Compound  Case  Method  Nearest-neighbour distance dNN of Au (neighbour: O), charge -2 [Å]  Distance of the Au atom from the lattice site, charge -2 [Å]  Nearest-neighbour distance dNN of Au (neighbour: O), charge -3 [Å]  Distance of the Au atom from the lattice site, charge -3 [Å]
rhombohedral BTO  Au replacing Ti  r²SCAN  2.15  0.09  2.21  0.05